compound  space group  case  theory  remark  result
AgGaTeSe  I212121, No. 24  -  r2SCAN with spin–orbit coupling  The undoped crystal's own electrons and holes change the coefficient by 10 μV/K or more up to 10¹⁸ per cm³ at 900 K, and the second set's often at heavier doping and lower temperature too. Those values hang on the gap, and on giving electrons and holes the same relaxation time. r2SCAN usually makes a gap too narrow. HSE06 gives these bands a gap of 1.18 eV  undoped Seebeck coefficient (a, 600 K) -426 μV/K; undoped Seebeck coefficient (a, 900 K) -297 μV/K; undoped Seebeck coefficient (b, 600 K) -448 μV/K; undoped Seebeck coefficient (b, 900 K) -304 μV/K; undoped Seebeck coefficient (c, 600 K) -450 μV/K; undoped Seebeck coefficient (c, 900 K) -318 μV/K
MnCo4Ga5  P4/mmm  -  r²SCAN  -  highest phonon frequency 283 cm-1; mean phonon frequency 188 cm-1; Debye temperature of the mean phonon frequency 360 K; widest phonon gap 0 cm-1; zero point energy 34.9 meV/atom; isochoric specific heat at 298 K 0.363 J/(g K)
NbPSe  Immm, No. 71  -  r²SCAN  -  phonon energy below which half of the resistivity at 77 K lies 17 meV
Cu2WTe4  I-42m  electrons  HSE06 with spin–orbit coupling  -  Seebeck coefficient at 900 K (doping 1e+18 per cm³) -218 μV/K; Seebeck coefficient at 900 K (doping 1e+19 per cm³) -563 μV/K; Seebeck coefficient at 900 K (doping 1e+20 per cm³) -380 μV/K; Seebeck coefficient at 900 K (doping 1e+21 per cm³) -202 μV/K